DFT results

Compound & Symmetry & Case & experimental value & Theory & Remark & Result \\
\hline
cadmium silicon phosphide & I-42d & biaxially strained by -1.5% in the (001) plane & - & DFT-HSE06 & - & V/N 21.0 Å³ per atom \\
Au9Li & Pmmm & - & - & PET-MAD-S 1.6 (machine-learned potential) & - & K_0 109 GPa \\
CuAu3Ag2In4Sn2 & Fmm2 & - & - & DFT-r2SCAN & - & calculated band-gap energy 0.00 eV \\
Au5NiAs & P4/mmm & - & - & MACE-MPA-0 (machine-learned potential) & - & K_0 99 GPa \\
Fe7Cu & Fm-3m & - & - & SevenNet-l3i5 (machine-learned potential) & - & lowest optical phonon frequency at Γ (imaginary shown as negative) 101.2 cm-1 \\
HfMnGaC & P-6m2 & spin-restricted & - & RPA@PBEsol & doubtful: it includes the strain energy of another functional's geometry & energy difference ΔE with respect to the ferromagnetically initialised state 141.6 meV per Mn atom \\
BaSc2FeO6 & R-3 & - & - & DFT-HSE06 & - & net magnetization 0.20 μ_B/atom \\
ordered Ta1.5Nb0.5Ru & C2/m & - & - & DFT-r2SCAN & - & density ρ 14.06 g cm⁻³; average nearest-neighbor distance 2.741 angstrom; a 9.013 angstrom; b 9.036 angstrom; unit-cell edge length c 5.360 angstrom; conventional unit cell angle β 114.9 ° \\
ZrSnPtS6 & P3m1 & - & - & PET-MAD-S 1.6+D3(BJ) (machine-learned potential) & - & K_0 45 GPa \\
ordered CdS0.5Se0.25Te0.25 & P3m1 & - & - & DFT-PBEsol & - & Voigt–Reuss–Hill shear modulus 15.00 GPa; Hill Young's modulus E_H 41.12 GPa; elastic stiffness c11 73.56 GPa; elastic stiffness c12 44.80 GPa; elastic stiffness c13 38.63 GPa; elastic stiffness c33 84.58 GPa \\
ZrNbSi2Sb2 & P4mm & constrained to the ZrNbSi2As2 lattice & - & M06-SX & - & calculated band-gap energy 0.00 eV \\
IrPtNi2Al4 & R-3m & - & - & MS-PBEl & - & E_f -0.86 eV/atom \\
AgCo4 & I4/m & biaxially strained by -1.5% in the (001) plane & - & PBEsol+DMFT & - & long-time d-shell moment in the paramagnet (maximum over sites) 0.984 Bohr magnetons; max. instantaneous d moment 1.660 Bohr magnetons; m*/m_band 2.781 \\
CrPd2Ag & P4/mmm & - & - & DFT (LDA) & - & V/N 14.3 Å³ per atom \\
indium sesquioxide & Cmc2_1 & biaxially strained by +3% in the (001) plane & unstrained In2O3 (Ia-3): electron mass = 0.3 m_e (crystalline) & r2SCAN+rVV10 & - & average electron effective mass 0.28 m₀ \\
MoPt4Se10 & C2/m & - & - & rev-vdW-DF2 & - & E_f -0.32 eV/atom \\